DFT results

- W2N3 [Cm], (13-2) surface: r²SCAN specific surface energy 2.61 J m⁻²
- rhombohedral MgZrO3 (magnesium zirconate) [#161], (01-15)-oriented surface: r²SCAN specific surface energy 1.78 J m⁻²
- monoclinic TiNb2C2 [#15], (131)-oriented surface: r²SCAN specific surface energy 2.14 J m⁻²
- tetragonal ZrNi2Al5 [#139], (101)-oriented surface, spin polarization neglected: r²SCAN specific surface energy 1.82 J m⁻²
- cubic BaMoO3, (110)-oriented surface: r²SCAN specific surface energy 1.40 J m⁻²
- orthorhombic La3Ga2Al9 [#71], (001)-oriented surface: r²SCAN specific surface energy 1.02 J m⁻²
- tetragonal Nb2Mo [#139], (103)-oriented surface: r²SCAN specific surface energy 2.54 J m⁻²
- tetragonal Fe5SiB2 [#140], (001)-oriented surface: r²SCAN specific surface energy 2.30 J m⁻²
- rhombohedral Nb5Al2C3 [#166], (0001)-oriented surface: r²SCAN specific surface energy 2.49 J m⁻²
- orthorhombic SrCa2O3 [#71], (001)-oriented surface: r²SCAN specific surface energy 0.69 J m⁻²
- orthorhombic TiW [#65], (001)-oriented surface: r²SCAN specific surface energy 2.59 J m⁻²
- hexagonal ScFeGe [#189], (10-10)-oriented surface: r²SCAN specific surface energy 1.73 J m⁻²
- ilmenite-type zinc metatitanate, (10-14)-oriented surface: r²SCAN+rVV10 specific surface energy 1.13 J m⁻²
- hexagonal Laves phase VBe2, (21-30)-oriented surface: r²SCAN specific surface energy 3.07 J m⁻²
- tetragonal Zn8TeSe7 [#115], (100)-oriented surface: r²SCAN specific surface energy 0.38 J m⁻²
- Ti5N2 [C2/c], (21-1) surface: r²SCAN specific surface energy 2.40 J m⁻²
- monoclinic TiMo5 [#12], (40-1)-oriented surface: r²SCAN specific surface energy 3.12 J m⁻²
- cubic gallium arsenide, (311)-oriented surface: r²SCAN+rVV10 specific surface energy 1.04 J m⁻² [experimental value: GaAs (F-43m): surface energy = 0.76 J/m² (single crystal, (110) face, double cantilever beam)]
- zinc-blende GeSi [F-43m], (111) surface: r²SCAN (remark: may be polar) specific surface energy 1.59 J m⁻²
- monoclinic CaGa4O7 [#15], (31-1)-oriented surface: r²SCAN specific surface energy 1.12 J m⁻²
- hexagonal MnNi3Ge2 [#194], (10-14)-oriented surface: r²SCAN specific surface energy 1.33 J m⁻²
- orthorhombic LaPtGe2 [#63], (001)-oriented surface: r²SCAN specific surface energy 0.99 J m⁻²
- Mn6GeSi [P-6m2], (0001) surface: r²SCAN specific surface energy 1.41 J m⁻²
- orthorhombic Ta4Mo3Fe [#47], (001)-oriented surface: r²SCAN specific surface energy 2.75 J m⁻²